Simulation summary

amorphous SiO2 capped with amorphous HfO2, Hf atom (bonded to 1 H at 2.03 Å and 6 O at 2.05 to 2.19 Å; bonded to the added H; 3.5 Å into the amorphous HfO2 from the interface) at interstitial H (charge -1; 5.2 Å into the amorphous HfO2 from the interface) in a stack
functional: HSE06 ΔSCF
remark: atoms' shifts narrowly missed their lab check; one small model of the interface; includes a wider rearrangement of the stack; the frozen core made Hf's shifts 21% too large in test molecules
Hf 4f core-level shift (CLS) referenced to the same atom in the defect-free cell: -0.30 eV